First-principles data

Li2FeCoO4 (C2/m) by PET-OMat-S (machine-learned potential) (remark: without LO-TO splitting) => highest zone-center phonon 540 cm-1
Ga2PAs (P3m1), +1.5% biaxial strain in the (0001) plane by GFN1-xTB (tight binding) => volume 23.7 Å³/atom
GeS<sub>2</sub>Sb<sub>2</sub>Te<sub>2</sub> (R3m) by HSE03 (remark: doubtful: the step to a band edge, which was taken from another method's bands, may not hold here) => calculated band gap 0.37 eV
Se<sub>2</sub>SnTe<sub>2</sub>Ti (P3m1) by r2SCAN+rVV10 (remark: doubtful: it includes the strain energy of another functional's geometry) => formation energy -0.47 eV/atom
MgO<sub>4</sub>Si<sub>2</sub> (Imma) by LDA => volume 10.3 Å³/atom
TiCrAlC (titanium chromium aluminum carbide) (P3m1), under uniaxial strain of -3% in the [0001] direction by SevenNet-0 (machine-learned potential) => volume 12.3 Å³/atom
GeSSe (P3m1) by PBE+D3(BJ) (remark: without LO-TO splitting) => highest zone-center phonon 354 cm-1
Ta3CrO8 (Immm) by SevenNet-l3i5 (machine-learned potential) => shear modulus (Hill average) 62.07 GPa, Young's modulus (Hill average) 167.1 GPa
MoReSSe<sub>3</sub>, 2D form, uniaxial strain of +2.4% parallel to the shortest primitive vector, no Poisson relaxation by PET-MAD-S 1.6 (machine-learned potential) => energy relative to the unstrained cell -7.747 meV/atom, uniaxial stress, positive in tension -0.362 N/m
GST-124, 2D form by PW91 => calculated smallest direct gap 0.549 eV
MnZn<sub>5</sub>O<sub>6</sub> (manganese zinc oxide) (P3m1), under uniaxial strain of +3% in the [11-20] direction by GGA-PBE => magnetic moment 0.41 μB/atom
BaPbHf<sub>2</sub>O<sub>6</sub> (barium lead hafnium oxide) (Pmm2), under uniaxial strain of +0.8% in the [001] direction by SCAN => volume 14.2 Å³/atom